Calculated properties

ωB97M-V//ωB97X-D3(BJ) predicts that the gas-phase dissociation MgCp(CF3)⁻ → MgCp⁻ + CF3 (remark: not checked against measurements) has a dissociation energy at 0 K of 2.45 eV.
HSE06 on r2SCAN geometries predicts that a Ga atom (bonded to 4 O; 2.74 Å from the defect) at interstitial H (charge +1; as a hydroxyl; nearest metals Ga at 2.4 Å, Ga at 2.5 Å, Ga at 2.7 Å, Ga at 3.1 Å and Ga at 3.4 Å) in amorphous Ga-Zn-O with Ga:Zn = 5:1 (remark: such values missed their lab check; a learned potential made the glass; includes a lasting rearrangement of the glass; the sign means little, as η is near 1) has a quadrupole coupling C_Q of ⁷¹Ga of -16.6 MHz.
optB86b-vdW on r2SCAN geometries gives palladium diffusion by exchange with a vacancy in orthorhombic IrSi in Pnma (substitutional on the Ir site, paired with an Ir vacancy, b < a < c setting, chemical potentials limited by the elemental phases or spontaneous vacancy formation, competing compounds neglected) (remark: the same calculation in r2SCAN missed its lab check; an upper bound; diffusion in real samples may be far faster) an activation energy of diffusion with equilibrium vacancies (Ir-rich) of 4.54 eV and an activation energy of diffusion with equilibrium vacancies (Si-rich) of 3.24 eV.
hybrid DFT (HSE06) gives a complex of carbon at the oxygen position and zirconium at the hafnium position in m-HfO2 (charge +1, spin 1/2, on the O site with 3 Hf at a mean 2.08 Å, about C1 symmetry, nucleus: O with 1 C at 1.45 Å, 2 Hf at 2.21 Å and 1 Zr at 2.22 Å, 1.45 Å from the atom with the most spin) an isotropic ¹⁷O hyperfine coupling a of -11.2 MHz, an axial ¹⁷O hyperfine coupling b (A∥ = a + 2b) of -12.0 MHz, a quadrupole coupling eQVzz/h of ¹⁷O of -7.22 MHz, a field-gradient asymmetry η of 0.42, a net spin on the atom (in its Voronoi cell) of 0.074 electrons and a net s spin on the atom (in its PAW sphere) of 0.001 electrons.
HSE06 on r2SCAN geometries gives a Ga atom (bonded to 4 O at 1.82 to 1.89 Å) (the 2nd highest in coupling of 3 such) in amorphous indium gallium zinc oxide with an atomic ratio of In:Ga:Zn = 1:2:1 (defect-free, melt-quenched sample 6) (remark: such values missed their lab check; a learned potential made the glass) a quadrupole coupling C_Q of ⁷¹Ga of 14.5 MHz.
DD-RSH-CAM predicts that niobium at the yttrium position in monoclinic YAl3N4 in Cm (ordered alloy) has a zero phonon line (hole capture at charge +1) of 3.02 eV, a relaxation energy (hole capture at charge +1) of 0.75 eV, a mean phonon energy (hole capture at charge +1) of 90 meV, a lower bound on the Huang Rhys factor (hole capture at charge +1) of 8.4, a classical barrier to nonradiative capture (hole capture at charge +1) of 1.71 eV and an emission peak if radiative (hole capture at charge +1) of 2.27 eV.
ωB97M-V//ωB97X-D3(BJ) gives the gas-phase protolysis Cu(acac)2 + (CH3)2NNH2 → Cu(CH3N(CH3)NH)(acac) + Hacac (Hacac: acetylacetone (enol), acac: acetylacetonate) (remark: this method missed its lab check on activation energies; the saddle lies below the separated products) an activation enthalpy at 298 K (from separated reactants, doublet path) of 41.8 kJ/mol.
HSE06 (relaxed in HSE06) predicts that interstitial O in amorphous In-Ga-Zn oxide (In:Ga:Zn = 2:1:2) (at a site where it rests at charge 0 as a peroxide ion, with O bonded to Zn at 1.94 Å, Zn at 1.95 Å, and O bonded to Ga at 1.90 Å, Zn at 2.10 Å, Fermi level at the conduction band minimum, against ½O2) (remark: a learned potential made the glass; not checked against measurements, and a related check on crystals missed; one site in one model; includes a lasting rearrangement of the glass; a lower form of another sort isn't counted) has a formation energy (charge -1) of 0.56 eV.
PBEsol on r2SCAN geometries gives hafnium at the titanium position in orthorhombic TiSi2 in Cmcm (chemical-potential range limited by precipitation of the pure elements or by vacancies forming spontaneously, without other compounds as competing phases) (remark: not checked against measurements) a solution energy (Ti-rich, Hf from bulk Hf) of 0.24 eV and a solution energy (Si-rich, Hf from bulk Hf) of -1.78 eV.
r2SCAN + Landauer transport gives the Co-decorated (21-31) twin boundary of hcp-Ru (replacing Ru, 1.07 solute atoms per nm²) (remark: this method missed its lab check on pure metals' clean boundaries; what a magnetic solute adds depends strongly on the functional; the functionals differ on the solute's moment; may not be converged) a specific resistance added to the clean boundary's of 0.013 fΩ m², a specific resistance of 0.780 fΩ m², a mean electron reflection probability of 54.2 % and a Landauer conductance per area of 0.6950 ×10¹⁵ S/m².
rev-vdW-DF2 predicts that O2 on CH2CHCH2/Rh(211) at a precoverage of 2.8 CH2CHCH2/nm² (in-plane cell area 1.07 nm²) has a shortest bond from adsorbate O to surface Rh of 1.94 Å and a O-O bond length within the adsorbate of 1.39 Å.
hybrid DFT (HSE06) predicts that a complex of nitrogen at the oxygen position and yttrium at the germanium position in alpha-quartz GeO2 (charge-state-specific ground-state geometry) (remark: the pair may not be bound; the supercell may bias an open shell's anisotropy; not checked against measurements) has a lowest principal value of the elastic dipole (positive if it expands the crystal) (charge -1, Fermi level at the valence band top) of 2.5 eV, a middle principal value of the elastic dipole (positive if it expands the crystal) (charge -1, Fermi level at the valence band top) of 6.1 eV and a highest principal value of the elastic dipole (positive if it expands the crystal) (charge -1, Fermi level at the valence band top) of 11.0 eV.
ωB97M-V/C-PCM//B3LYP-D4 gives peracetic acid (PAA) oxidation of the Si–Si bond of the Si model cluster SiF3–SiH(SiH3)2 in aqueous solution (1 M etchant, +3 explicit H2O, multi-step oxidation) (remark: this method missed its lab check) a Gibbs energy of the reactant complex relative to the separated reactants (25 °C) of 29.2 kJ/mol, a Gibbs energy of the first transition state relative to the separated reactants (Si-O forms and H transfer, 25 °C) of 42.2 kJ/mol, a Gibbs energy of the intermediate relative to the separated reactants (adduct, 25 °C) of 39.2 kJ/mol, a Gibbs energy of the second transition state relative to the separated reactants (2 Si-O bonds form, Si-Si breaks and O-O breaks, 25 °C) of 62.6 kJ/mol and a Gibbs energy of the product complex relative to the separated reactants (25 °C) of -496.3 kJ/mol.
rev-vdW-DF2 predicts that the band of the Ru-C stretch of CH bonded to two C and Ru (one mode per cell) at the reacting site before the step O-Ru(C5H5)* + H2O + H2O → O-Ru(OH)* + CpH + H2O (earlier: RuCp2 binds at O-H and loses Cp as CpH) on α-cristobalite SiO2(101) with 4.9 single silanols per nm² (1.6 nm² cell) has a mean length of the stretching bonds of 2.093 Å.
r2SCAN on HSE06 geometries predicts that a complex of magnesium at the aluminum position and the copper interstitial in corundum (Al2O3) (charge +1, spin 1/2, about C1 symmetry, nucleus: O with 3 Al at 1.86 to 2.04 Å, 1 Cu at 1.95 Å and 1 Mg at 2.08 Å, 1.95 Å from the atom with the most spin) (remark: in a test radical the isotropic part was over 25% off the all-electron value) has an isotropic ¹⁷O hyperfine coupling a of -34.3 MHz and an axial ¹⁷O hyperfine coupling b (A∥ = a + 2b) of -15.8 MHz.
DD-r2SCAN gives La on Ca's site in CaF2 in Fm-3m (net spin 1 μB at charge 0 and 0 μB at charge -1, in a metastable form at charge -1) (remark: a lower electronic state was found; such values missed their lab check) an emission width at 0 K (hole capture at charge -1) of 0.62 eV.
DFT-PBEsol predicts that Rh in the symmetric tilt Σ3(111)/[1-10] GB of fcc Cu (Γ = 1/0.66 atoms/nm²) (remark: only its sign in r2SCAN was checked against measurements) has a Rice-Wang change in the work of separation per solute atom (negative if embrittling) (solute at its most stable site on either fracture surface) of 0.07 eV.
DFT-PBEsol gives the band of the bend of NH bonded to three Al (the 2nd highest in wavenumber of 4 such; one mode per cell) at the reacting site before the step N-H* + N-Hf(NH2)3* → (N)2Hf(NH2)2* + NH3 (earlier: HfCl4 binds at N-H and loses Cl as HCl, then NH3 replaces the grafted group's Cl with NH2, releasing HCl (three times)) on AlN(10-10) passivated with one NH2 group on every outermost Al and one H atom on every outermost N (in-plane cell area of 0.9 nm²) (remark: another conformer than in r2SCAN+rVV10) a harmonic wavenumber of 991 cm-1.
RPBE predicts that carbon substituted on a Si site at the CSL interface between C54-type TiSi2(001) and bcc Ta(110) (1 solute atom per 1.18 nm², 6:15 surface cell match, 10.7° rotation, Ta strained by 1.6% and 0.2%, a < b < c setting) (remark: not checked against measurements; an idealized interface, with no sites tried inside the Ta; a lower, rearranged form isn't counted; the solute relaxes over 1 Å off that site) has a segregation energy from its most stable form, off the lattice sites beside an empty Si site, in bulk TiSi2 (negative if bound) (most stable site) of -2.35 eV.
r2SCAN+rVV10 predicts that the reaction Ga-O + HBr → Ga-Br + H-O of one molecule with one Ga-O bond in Ga2O3 (amorphous) (representative scissile bond of 2.01 Å, attacked Ga center 6-fold coordinated by O, departing O 3-fold by Ga, angled 112° and 136° from that bond) (remark: this method missed its lab check on reaction energies; a learned potential made the glass; other bonds change too; the search is unsure in glasses with a metal; the molecule falls apart with no barrier; includes a lasting rearrangement of the glass) has a free energy of reaction (each gas at 1 bar, 25 °C) of 2.51 eV, a free energy of reaction (each gas at 1 bar, 400 °C) of 3.14 eV and a free energy of reaction (each gas at 1 bar, 900 °C) of 3.94 eV.
DFT (LDA) predicts that antipolar orthorhombic (Pbca) ZrO2 with Ce on 6.25% of the cation sites (clamped to the polar phase's (001) plane at +3% biaxial strain, in its own lowest orientation, one quasi-random Zr30Ce2O64 cell) (remark: not checked against measurements) has an energy relative to the polar Pca21 film of -21.2 meV per formula unit.
r2SCAN ΔSCF predicts that a Ga atom (neighbours O at 1.86, 1.96, 1.97 and 2.31 Å; H at 1.55 Å; nearest metal Zn at 2.84 Å; 1.55 Å from the defect) at an O vacancy holding two H (charge 0; as two H on metals; the missing O was bonded to 1 In and 2 Ga; nearest metals Ga at 2.0 Å, Ga at 2.2 Å, In at 2.7 Å, In at 3.4 Å and In at 3.6 Å) in amorphous In-Ga-Zn oxide (In:Ga:Zn = 3:1:1) (remark: not checked against measurements; a learned potential made the glass) has a core-level Ga 2p binding-energy shift (relative to its element's mean in the defect-free film) of -0.09 eV.
DFT-PBEsol gives the band of the bend of SiH bonded to four Mo (the higher in wavenumber of 2 such; one mode per cell) at the reacting site after the step SiH3* → SiH2* + H* (earlier: SiH4 dissociates at its bond to H) on bare Mo(110) (1.1 nm² cell) (remark: such values missed their lab check in r2SCAN+rVV10; the product may have lower forms) a harmonic wavenumber of 573 cm-1.
PBEsol on HSE06 geometries gives a complex of tungsten at the hafnium position and yttrium at the hafnium position in ordered Hf0.5Zr0.5O2 in Pc (polar orthorhombic phase, Hf and Zr in alternate (001) planes, charge -1, spin 1, about C1 symmetry, nucleus: Zr with 7 O at 2.05 to 2.24 Å, 3.43 Å from the atom with the most spin) (remark: hardly checked against measurements for such a metal; the isotropic part lacks core polarization) an axial ⁹¹Zr hyperfine coupling b (A∥ = a + 2b) of -0.36 MHz.